Computed values

| crystal | space group | system | theory | remark | result |
|---|---|---|---|---|---|
| Sr2Cu2IrO5 | C2/c | - | r2SCAN | the magnetic order is undecided | net magnetization 0.1 μ_B/atom |
| MnCo2B4 | Immm | - | r2SCAN | - | energy lowering from the most stable collinear to a spiral spin structure 0.0 meV per magnetic atom; spin rotation per unit length along the spiral propagation direction 0 ° per nm; angular deviation δθ from collinearity for the nearest twisted spin pair in the magnetic spiral 0.00 ° |
| Ti7Mn8Sn5 | I4/m | double counting: fixed, bands: r2scan, kelvin: 600 | r2SCAN+DMFT at 600 K with a fixed double counting | - | spectral weight on magnetic ions normalised to the total at the poorer edge of the DMFT energy gap, assigned 0 if there is no gap or a broad band sets it 0.00 % |
| Li3Pm2TlSn | R3m | - | r2SCAN | - | density 6.64 g/cm3; energy relative to competing phases 72 meV per atom; DOS at EF 0.21 per eV per atom |
| Nb2Cu2Be15 | R-3m | - | the RPA on the volume (on r2SCAN's orbitals) | - | RPA equilibrium volume 9.20 Å³/atom |
| YAu3S3 | R-3c | - | r2SCAN+rVV10 | - | net magnetization 0.0 μ_B/atom |
| AlVO2(BO3) | Pmma | - | r2SCAN+U | the magnetic order is undecided | maximum local moment m_max 0.80 μ_B; spontaneous magnetization 0.14 T; lowest energy among non-FM spin configurations, referenced to FM 0.0 meV per magnetic atom |
| Ca3Sb | I-4 | - | r2SCAN | - | ΔHf -0.7 eV/atom |
| ZrNbMn4 | F-43m | - | PBEsol | - | V/N 13 Å³/atom |
| inverse perovskite Ba3SiO | - | - | DD-r2SCANH with spin-orbit coupling | - | smallest vertical gap relative to the band gap Eg, both from DD-r2SCANH 0.02 eV |
| CdZnS2 | Pmc2_1 | (100) surface plane | r2SCAN | - | surface energy per unit area 0.4 J/m^2 |
| CSb3 | C2/m | - | r2SCAN+rVV10 | - | net magnetization 0.0 μ_B/atom |